Within r²SCAN, a nearest-neighbor H_i–Si_C pair in 4H-silicon carbide (4H polytype, +1 charge state, C site with 4 Si neighbors at 1.89 Å) (remark: such values missed their lab check) is found to have an initial-state C 1s binding-energy shift from the perfect crystal (mean over 2 atoms 2.7 Å from the defect's centre) of 0.47 eV, an initial-state C 1s binding-energy shift from the perfect crystal (mean over 2 atoms 2.8 Å from the defect's centre) of 0.48 eV, an initial-state C 1s binding-energy shift from the perfect crystal (mean over 2 atoms 3.2 Å from the defect's centre) of 0.51 eV, an initial-state C 1s binding-energy shift from the perfect crystal (mean over 4 atoms 3.6 Å from the defect's centre) of 0.47 eV and an initial-state C 1s binding-energy shift from the perfect crystal (one atom 3.7 Å from the defect's centre) of 0.38 eV.

Within r²SCAN, N on C's site next to Si on C's site in C in Fd-3m (charge -1) (remark: such values missed their lab check) is found to have an initial-state C 1s binding-energy shift from the perfect crystal (mean over 2 atoms 2.8 Å from the defect's centre) of -1.27 eV, an initial-state C 1s binding-energy shift from the perfect crystal (mean over 2 atoms 2.9 Å from the defect's centre) of -0.92 eV, an initial-state C 1s binding-energy shift from the perfect crystal (mean over 2 atoms 3.0 Å from the defect's centre, the lower in value of 2 sorts there) of -0.75 eV, an initial-state C 1s binding-energy shift from the perfect crystal (one atom 3.0 Å from the defect's centre, the higher in value of 2 sorts there) of -0.66 eV and an initial-state C 1s binding-energy shift from the perfect crystal (mean over 2 atoms 4.2 Å from the defect's centre) of -1.02 eV.